Simulation summary

* Hf₃RuRh₂ (space group P4/mmm, no. 123): HSEsol calculated E_gap 0.00 eV
* LaAg₂O₄ (space group I4₁/a, no. 88), ε_biax = -0.75% in the (001) plane: HSE06 calculated E_gap 0.00 eV
* Rb2BaSn2Se4 (space group C2/m): HSE06 calculated E_gap 1.15 eV
* Mo₂IrO₆ (space group P3̄m1, no. 164), pressurized to 10 GPa: PBEsol (remark: not the ground state) calculated E_gap 0.00 eV
* SrVCoP₂ (space group I4̄m2, no. 119): PBEsol calculated E_gap 0.00 eV
* Mg₃HgZnS₅ (space group R3m, no. 160), ε_biax = +1.5% in the (112̄0) plane: PBEsol calculated E_gap 1.06 eV
* CaCu₂In (space group R3̄m, no. 166): HSE06 calculated E_gap 0.00 eV
* AlB₂N₂P (space group P3m1, no. 156): HSE06 calculated E_gap 1.68 eV